Calculated properties

phosphorus substituted for silicon at the coincidence interface joining the silicon-terminated (111) faces of NiSi2 and 3C-SiC, 1 solute per 1.13 nm², 9:13 surface unit cell match, twist angle 13.9°, SiC strain 2.9% and 2.9% by RPBE (remark: not checked against measurements; an idealized interface, with no sites tried inside the SiC) → segregation energy from a substitutional site in bulk NiSi2 (negative if bound) (most stable site) -0.61 eV
P on the Si sublattice at the Σ3 (111)[1-10] symmetric tilt GB of CaF2-type NiSi2, one segregated atom for every 0.88 nm² of boundary by DFT-PBEsol (remark: not checked against measurements) → segregation energy from a substitutional site in bulk NiSi2 (negative if bound) (most stable site) -0.79 eV